An unsupported 0.68-nm-thick nanosheet with (11-20) faces, made of Ru [P63/mmc] (slab of 5 atomic layers, ordered Cl adlayer (5 atoms/nm²) on the top surface, 300 K, transport along [1-100]) was studied in DFT (r2SCAN) (remark: not checked against measurements; magnetic here, unlike the bulk, perhaps spuriously; functionals differ widely on its moments), where its ballistic conductance per unit width equals 5.38 G₀/nm, its ballistic conductance normalised to cross-sectional area equals 0.616 ×10¹⁵ S/m², its area-normalized ballistic conductance relative to bulk equals 0.438, its electrical conductivity normalized to the bulk value for the same constant relaxation time equals 0.134, its G↑/(G↑ + G↓) in the ballistic limit (↑ = majority spin) equals 53 % and its ballistic conductance normalized to the clean-film value in the same crystallographic direction equals 0.887.
tetragonal P42/nmc ZrO2 with Sc substituting 12.5% of the cation sites and charge-compensating vacancies on 3.12% of the O sites (film constrained in plane to the (001) net of the polar phase, biaxially strained by 0%, own lowest-energy orientation, alloy modeled by one Zr28Sc4O62 SQS) was studied in r²SCAN+rVV10 (remark: not checked against measurements), where its calculated energy band gap (counting any defect levels) equals 4.51 eV.
Co(CH2CHCH2)* → Co* + CH2CHCH2* on the Co/Si-terminated CoSi2(110) surface was studied in harmonic transition-state theory on rev-vdW-DF2 (remark: this method missed its lab check on barriers), where its log10 of the forward rate constant in s⁻¹ at 200 °C equals 8.0, its log10 of the forward rate constant in s⁻¹ at 300 °C equals 8.9, its log10 of the forward rate constant in s⁻¹ at 400 °C equals 9.5 and its log10 of the reverse reaction rate per site in s⁻¹ at unit coverages and 300 °C equals 5.5.
Within RPBE-D3//r²SCAN+rVV10, HNMe2 adsorbed on α-cristobalite SiO2(101) with 4.9 NH2 per nm² (coverage 0.61 per nm², intact) (remark: not checked against measurements; the surface is metastable, as it has a lower form) is found to have an E_slab+ads − E_slab − E_ads,free of -0.55 eV.
a free-standing (101) film of 8 cation layers cut from polar orthorhombic (Pca21) HfO2 (polar axis c, with 2 × (F⁻ added on the positive face and O replaced by F on the negative face) per 36 Å² cell) was studied in r²SCAN+rVV10 (remark: not checked against measurements; it may have no barrier to the lower form; only metastable), where its mean F–cation bond distance, F with 3 cation neighbors, film interior equals 2.26 Å and its mean Bader partial charge of 3-fold cation-coordinated F in the film interior equals -0.80 e.
Within r²SCAN on r²SCAN+rVV10 geometries, a Si atom (bonded to 2 N and 2 C) of intact adsorbed SiMe2(NMe2)2 on F-terminated amorphous Al2O3 (7.2 F nm⁻²) (at a coverage of 0.90/nm²) (remark: one small patch, and a learned potential made the glass; the surface is metastable, as it has a lower form) is found to have a ground-state QTAIM charge of Si of 2.89 e, a Bader charge of Si with the core hole (hole charge included) of 2.26 e and a ΔN_Bader of the adsorbate (core-hole state minus ground state, overestimates charge transfer) of 0.09.
The reaction Zr* + 4 F* + SiH4(g) → ZrHF3(g) + SiH3F(g) at the added Zr atom (originally bonded to 6 F) on β-ZrF4(100) with one added ZrF4 unit (1.54 nm² cell) was studied in rev-vdW-DF2//r²SCAN+rVV10 (remark: r2SCAN+rVV10 missed its lab check on which materials etch), where its overall reaction energy, normalised to the number of atoms removed equals 2.44 eV.
the gas-phase dissociative electron attachment e⁻ + ZrCl3(dmae) → ZrCl2(dmae) + Cl⁻ (dmae: 2-dimethylaminoethoxo) was studied in ωB97M-V//ωB97X-D3(BJ) (remark: not checked against measurements), where its 0 K thermochemical threshold energy equals 1.36 eV.
Within HSE06 + one-dimensional multiphonon theory, the zinc-hydrogen pair (Zn_In–H_i) in c-In2O3 (In site with O coordination number 6 and average bond distance 2.19 Å, supercell moment 1 μB for charge +1, 0 μB for charge 0, metastable atomic arrangement for charge +1) (remark: the host also self-traps holes; from an extrapolated curve; such values missed their lab check badly, and real capture can be far faster) is found to have a hole capture cross section by direct multiphonon emission at 300 K for the defect in charge state 0 of 9.2e-16 cm², a hole capture cross section by direct multiphonon emission at 150 K for the defect in charge state 0 of 1.3e-15 cm², a hole capture cross section by direct multiphonon emission at 450 K for the defect in charge state 0 of 7.5e-16 cm², a hole capture coefficient C_p at 300 K by direct multiphonon capture, initial charge state 0 of 4.8e-09 cm³/s and an apparent activation energy E_σ for hole capture at charge 0, from the cross-section near 300 K of -0.01 eV.
Within rev-vdW-DF2, the elementary step Ir(CH2CHCH2)(CO)3* + O* → Ir(CH2CHCH)(CO)3* + OH* on Ir(100) (remark: this method puts whole depositions too far uphill) is found to have a Δ_rE for separately adsorbed species of -0.50 eV.
Be on Al's site next to Hf on Al's site in wurtzite AlN [P63mc] (charge -1, spin 1/2, about C1 symmetry) was studied in r²SCAN on HSE06 geometries, where its spin population summed over all Al atoms equals 0.31 electrons, its spin population summed over all Be atoms equals 0.00 electrons, its spin population summed over all Hf atoms equals 0.37 electrons and its spin population summed over all N atoms equals 0.31 electrons.
Within harmonic transition-state theory on RPBE//rev-vdW-DF2, splitting of Al(CH3)2* into co-products Al(CH3)* and CH3* on the (100) face of rhodium (remark: the saddle is mainly another motion than the bond's breaking) is found to have a log10 of the forward rate constant in s⁻¹ at 200 °C of 10.3, a log10 of the forward rate constant in s⁻¹ at 300 °C of 10.6, a log10 of the forward rate constant in s⁻¹ at 400 °C of 10.8 and a log10 of the reverse reaction rate per site in s⁻¹ at unit coverages and 300 °C of 3.4.
Within rev-vdW-DF2, interstitial fluorine just below the Si/Ti-terminated (0001) surface of Ti5Si3 (F adlayer at 10.4 at./nm² (5 at./cell), most weakly held atom buried at its energetically preferred site 2.15–4.3 Å down, rest of the layer still on the surface) is found to have a vertical position of F above the clean surface's outermost atoms of -3.90 Å, a minimum F–Ti interatomic distance of 2.27 Å, a distance between F and its nearest F neighbour in the adsorbed layer of 4.97 Å and a partial charge on F from Bader analysis of -0.87 e.
the reaction SiH3Cl* → SiH3* + Cl* on Ni/Si-terminated NiSi(111) precovered with 1.9 dmap per nm² (1.54 nm² cell, dmap: 1-dimethylamino-2-propoxide) was studied in rev-vdW-DF2 (remark: not checked against measurements; the layer has a lower arrangement that the search missed), where its Δ_rE for separately adsorbed species equals -1.03 eV.
the F-43m AlP host with silicon incorporated at 1.56% of the phosphorus lattice positions (3.8×10²⁰ cm⁻³) (non-SOC calculation, ordered array of charge-neutral dopants, undoped r2SCAN cell parameters, dopant point group -43m) was studied in DFT (r2SCAN) (remark: not checked against measurements; another form is close in energy, and other methods may prefer it; its carriers are neither clearly free nor bound; the valence band edge is ill-defined), where its calculated average energy above E_v of the dopant-induced gap band in the minority-spin channel equals 0.25 eV, its calculated offset from the valence band maximum to the lower edge of the minority-spin in-gap dopant band equals 0.14 eV, its calculated top of the spin-down (minority) in-gap impurity band, referenced to the valence band top equals 0.34 eV, its band filling of the minority-spin impurity states in the gap equals 52 %, its Si contribution to the minority-spin impurity band in the band gap equals 21 % and its projection of the spin-down (minority) in-gap impurity band onto the atoms adjacent to Si equals 15 %.
Within ωB97X-D3(BJ), gaseous V(vinyl)4 (name: tetravinylvanadium) is found to have a r(V-C) (center to ligand) of 1.997 Å, a θ_min(C–V–C) of 102 deg and a ∠(C–V–C)_max of 113 deg.
wurtzite GaN co-doped with Sr (4.17% of cation sites) and Ge (4.17% of cation sites) (zero external stress, random alloy modelled by one Ga44Sr2Ge2N48 SQS) was studied in hybrid DFT (HSE06) (remark: this method missed its lab check), where its calculated energy band gap (counting any defect levels) equals 2.83 eV.
The calcium-chlorine pair (Ca_Zr–Cl_O) in monoclinic ZrO2 (charge -1, on the O site with 3 Zr at 2.05 to 2.16 Å, atom: Cl with 4 Zr at 2.43 to 3.25 Å, 9 O at 2.62 to 3.03 Å and 1 Ca at 2.66 Å, part of the defect) was studied in PBEsol ΔSCF on r²SCAN geometries (remark: such values missed their lab check, which had only other elements), where its Cl 2p core-level shift with respect to Cl_O in the +1 charge state equals -0.57 eV.
Nickel incorporated on the titanium sublattice in rutile (TiO2) (charge -1, spin 1/2, about C2h symmetry, nucleus: Ni with 6 O at 1.91 to 2.05 Å, part of the defect and with the most spin) was studied in DD-PBE0 on HSE06 geometries (remark: not checked against measurements), where its nuclear quadrupole coupling constant e²qQ/h of ⁶¹Ni equals -34.3 MHz.
Within r²SCAN+rVV10, an unsupported (10-10) film of hexagonal (P-3m1) La2O3, 8 cation layers thick (indexing cell: 3.9 × 3.9 × 6.1 Å, adsorbates: none) (remark: not checked against measurements; the k-mesh can miss a band edge) is found to have an IP (surface with the higher vacuum level) of 4.98 eV, an E_vac − E_VBM at the surface with the lower E_vac of 4.94 eV, an electron affinity of the surface with the higher vacuum level of 1.67 eV, an E_vac − E_CBM on the side where the vacuum level is lower of 1.63 eV and a calculated energy band gap (counting any surface states) of 3.30 eV.
A Zn atom (neighbours O at 1.92, 1.95, 2.02 and 2.11 Å; nearest metal Ga at 2.83 Å; 3.29 Å from the defect) at an O vacancy (charge +2; the missing O was bonded to 3 Ga; nearest metals Ga at 1.8 Å, Ga at 1.8 Å, Ga at 2.3 Å, Zn at 3.3 Å and Zn at 3.4 Å) in amorphous GaZnO_x (Ga/Zn = 1/1) was studied in DFT (r2SCAN) (remark: such values missed their lab check; a learned potential made the glass; includes a lasting rearrangement of the glass), where its nuclear quadrupole coupling constant C_Q of ⁶⁷Zn equals -20.9 MHz and its EFG tensor asymmetry equals 0.62.
the reaction SiHI3* → SiHI2* + I* on Mo/Si-terminated tetragonal MoSi2(110) was studied in RPBE//rev-vdW-DF2 (remark: it probably has a faster way to split; further bonds break past the saddle), where its activation energy from the adsorbed reactant equals 0.30 eV and its apparent activation energy relative to the gas-phase reactant equals -1.12 eV.
Within r²SCAN molecular dynamics, one impact of a neutral 25 eV Cl atom on F/Si(100) at a coverage of 13.5 atoms/nm² (starting from the clean p(2×2) buckled-dimer surface) (θ = 0°, aim point 0.1 Å from the topmost Si atom, impact parameters 1.30 Å to F at 0.8 Å above the top and 1.50 Å to F at 0.6 Å above the top, T = 0 K, depth positive below the host's topmost atom and negative above) (remark: one trajectory, not a mean) is found to have a projectile–nearest-atom separation at 58 fs of 2.39 Å, a projectile–nearest-atom separation at 99.3 fs of 2.11 Å, a projectile–nearest-atom separation at 140.2 fs of 2.28 Å, a projectile–nearest-atom separation at 182 fs of 2.19 Å, a projectile–nearest-atom separation at 263.6 fs of 2.15 Å and a projectile–nearest-atom separation at 303.8 fs of 2.06 Å.
an H-occupied O vacancy in amorphous Sn-Zn oxide with Sn:Zn = 1:2 (E_F = E_C, with ½O2 and ½H2 as reference states) was studied in DD-PBE0 (remark: a learned potential made the glass; not checked against measurements; some of its traps are shallow in r2SCAN, and may ionise in a larger cell), where its standard deviation of the formation energy over sites, charge state -1 equals 0.56 eV.